- alpha-AlF₃, substitutional Zr on the Al site (ZrAl): DD-RSH-CAM shortest Zr–F separation, defect charge +1 1.96 angstrom, off-center displacement of Zr (charge state +1) 0.01 angstrom, shortest Zr–F separation, defect charge 0 2.02 angstrom, off-center displacement of Zr (charge state 0) 0.00 angstrom, shortest Zr–F separation, defect charge -1 1.93 angstrom, off-center displacement of Zr (charge state -1) 0.59 angstrom